Simulation summary

formula; space group; case; functional; remark; result
Si₈C₇Ge; No. 6; -; LAK; -; density of electronic states g(E) within roughly 0.4 eV on either side of the Fermi level 0.058 states/eV per atom
GaTa; No. 59; using the TiTa cell parameters; DFT (PBE); -; density of electronic states g(E) within roughly 0.4 eV on either side of the Fermi level 0.675 states/eV per atom
Mn₃IrN; No. 115; -2.4% uniaxial deformation along [100]; DFT (PBEsol); -; "density of electronic states g(E) within roughly 0.4 eV on either side of the Fermi level 0.604 states/eV per atom; largest atomic spin magnetic moment 2.918 μB"
CuV₂Se₄; No. 227; using the CuCr₂Se₄ cell parameters; DFT-LDA; doubtful; "density of electronic states g(E) within roughly 0.4 eV on either side of the Fermi level 0.822 states/eV per atom; spin polarization near E_F 64.07 %"
Co₃Ni₂Cu₃Al₈; No. 25; at 5 gigapascals; DFT (PBEsol); -; "density of electronic states g(E) within roughly 0.4 eV on either side of the Fermi level 0.379 states/eV per atom; spin polarization near E_F 4.39 %; largest atomic spin magnetic moment 0.374 μB"
Mo₅Si₃; No. 140; using the Ta₅Si₃ cell parameters; DFT (PBE); -; density of electronic states g(E) within roughly 0.4 eV on either side of the Fermi level 1.026 states/eV per atom
FeZnAsCl; No. 8; -; DFT (PBE); doubtful; density of electronic states g(E) within roughly 0.4 eV on either side of the Fermi level 0.721 states/eV per atom
Na2LiNi3O6; P-1; -; DFT (PBE); -; "density of electronic states g(E) within roughly 0.4 eV on either side of the Fermi level 0.279 states/eV per atom; spin polarization near E_F 89.46 %; largest atomic spin magnetic moment 0.814 μB"